crystal	space group	method	result
tin tetrachloride	P2/c	PBE+D3(BJ)	conduction-band effective mass 0.76 mₑ
TiMoB4	Pmmm	PBEsol	ΔEf -0.76 eV/atom
Mo2STe3	P-3m1	rev-vdW-DF2	volume per atom 23.3 Å³/atom
ordered Sn0.25Ge0.75Te0.25Se0.75	Pm	rVV10	B0 27 GPa